DFT results

We ran MACE-MPA-0 (machine-learned potential) on AsAu₂PSr₂ [P-6m2] and found that its lowest zone-center optical phonon frequency (negative if imaginary) is 53.27 cm^-1.

We ran MACE-MPA-0 (machine-learned potential) on Al₄Ir₃Pt [Im-3m] and found that its lowest zone-center optical phonon frequency (negative if imaginary) is 76.78 cm^-1.

When Al₆CaMn [P4/mmm] is calculated with LDA, the lowest zone-center optical phonon frequency (negative if imaginary) is 92.08 cm^-1.

We ran CHGNet 0.3.0+D3(BJ) (machine-learned potential) on C22H18O2 [P-1] (at 0.5 GPa) (remark: doubtful: it relaxed to a cell whose proportions differ from the given one's by over 8%) and found that its lowest zone-center optical phonon frequency (negative if imaginary) is 25.51 cm^-1.

We ran PBEsol on As₂Mn₃O₈ [P-1] (remark: not the ground state) and found that its lowest zone-center optical phonon frequency (negative if imaginary) is -80.94 cm^-1.

When Cd₃Hg₃S₂Te₄ [Pm] is calculated with Stillinger-Weber (force field), the lowest zone-center optical phonon frequency (negative if imaginary) is 37.82 cm^-1.

When C₄HfTi₅ [P3m1] is calculated with HSE06, the lowest zone-center optical phonon frequency (negative if imaginary) is -36.17 cm^-1.

We ran PET-OMat-S (machine-learned potential) on CaZn2Sn2 [I4/mmm] and found that its lowest zone-center optical phonon frequency (negative if imaginary) is -57.28 cm^-1.